Calculated properties

r2SCAN+rVV10 gives the reaction O-SiMe2(NMe2)* + NH2 → O-SiMe2(NMeCH2)* + NH3 (hydrogen abstraction by a radical; following O-H* + SiMe2(NMe2)2 → O-SiMe2(NMe2)* + HNMe2; the grafted Si is bonded to one O of the surface) on hydroxylated (101) surface of α-cristobalite SiO2, 4.9 OH nm⁻², all single silanols (1.63 nm² cell) a ZPE correction to the activation barrier, relative to the adsorbed state of -0.07 eV, a ZPE contribution to the saddle-point energy relative to the separated reactants of -0.02 eV, a ZPE shift of the initial-state adsorption energy (before reaction) of 0.05 eV and a ΔZPE of reaction (separated reactants → separated products) of 0.03 eV.